Calculated properties

## α-cristobalite SiO2(101) with 4.9 single silanols per nm², band of the antisymmetric C-H stretch of CH3 bonded to Si (6 modes per cell) at the reacting site before the step O-SiMe3* + AlMe2(OiPr) → O-AlMe(OiPr)* + SiMe4 (earlier: SiMe3(NMe2) binds at O-H and loses NMe2 as HNMe2), 1.6 nm² cell
r2SCAN+rVV10 results
remark: such values missed their lab check in r2SCAN+rVV10
harmonic wavenumber of the band's lowest mode: 3089 cm-1
harmonic wavenumber of the band's highest mode: 3098 cm-1
harmonic wavenumber (as seen by a field normal to the surface): 3097 cm-1
harmonic wavenumber (as seen by a field parallel to the surface): 3091 cm-1